At the r2SCAN+rVV10 level, CuInS2 (110) (I-42d)/CdZnTe2 (100) (P-4m2) [zincblende (110)] shows a work of separation of 0.45 J m⁻² and a potential step due to the interface dipole of 0.43 eV. At the r2SCAN+rVV10 level, XeF2 (101) (I4/mmm)/ZnGa2Se4 (001) (I-4) shows a work of separation of 1.39 J m⁻². At the r2SCAN+rVV10 level, Ga2S3 (010) (Cc)/CuInO2 (11-20) (R-3m) shows a work of separation of 0.72 J m⁻² and a potential step due to the interface dipole of 1.85 eV. According to r2SCAN+rVV10, Cu2O (110) (Pn-3m)/XeIF7 (112) (I4/m) has a work of separation of 1.14 J m⁻². According to r2SCAN+rVV10, NbP (001) (I4_1md)/Ba3In2O6 (001) (I4/mmm) (remark: this method failed a lab check: work of separation) has a work of separation of 0.49 J m⁻². At the r2SCAN+rVV10 level, I41md NbP(001) on Fm-3m Cs2PbCl6(100) (remark: this method failed a lab check: work of separation) shows a work of separation of 1.02 J m⁻². At the r2SCAN+rVV10 level, I4/mmm NbPd3(001) on Fd-3m ZnGa2O4(100) (remark: this method failed a lab check: work of separation) shows a work of separation of 2.85 J m⁻². At the r2SCAN+rVV10 level, ScRh3 (100) (Pm-3m)/B4C (010) (Cm) (remark: this method failed a lab check: work of separation) shows a work of separation of 4.30 J m⁻². At the r2SCAN+rVV10 level, the Ni (111)/SiO2 (111) (α-cristobalite type) interface (remark: this method failed a lab check: a work of adhesion's change between two substrates) shows a work of separation of 0.29 J m⁻², a W_adh (upper limit 2 × metal surface energy) of 0.29 J m⁻² and a Young–Dupré contact angle of 152 °. Experiment gives Ni on SiO2 a work of adhesion of 1.02 J/m² (liquid metal, sessile drop). At the r2SCAN+rVV10 level, Nb5Ge3 (110) (I4/mcm)/NbAs (001) (I4_1md) (remark: the work of separation and contact potential missed their lab checks) shows a work of separation of 2.81 J m⁻² and a work function difference (film minus the substrate) of -0.41 eV. At the r2SCAN+rVV10 level, I41/amd Mo2N(001) on I41md TaP(001) (remark: the work of separation and contact potential missed their lab checks) shows a work of separation of 2.44 J m⁻² and a work function difference (film minus the substrate) of -0.71 eV. At the r2SCAN+rVV10 level, the Os (0001)/ζ-Fe2N-structured Mo2C (101) interface shows a work of separation of 4.32 J m⁻², a W_adh (upper limit 2 × metal surface energy) of 4.32 J m⁻² and a Young–Dupré contact angle of 76 °. At the r2SCAN+rVV10 level, I4/mmm WSi2(101) on Cm B4C(010) (remark: this method failed a lab check: work of separation) shows a work of separation of 2.77 J m⁻². According to r2SCAN+rVV10, Im-3m Fe(110) on I41md NbAs(001) (remark: the work of separation and contact potential missed their lab checks) has a work of separation of 3.21 J m⁻² and a work function difference (film minus the substrate) of 0.39 eV. At the r2SCAN+rVV10 level, BaAu2P4 (001) (Fddd)/ScAuSn (110) (F-43m) shows a work of separation of 1.94 J m⁻². According to r2SCAN+rVV10, NiMnSb (100) (F-43m)/NbP (001) (I4_1md) (remark: the work of separation and contact potential missed their lab checks) has a work of separation of 2.52 J m⁻² and a work function difference (film minus the substrate) of -0.59 eV.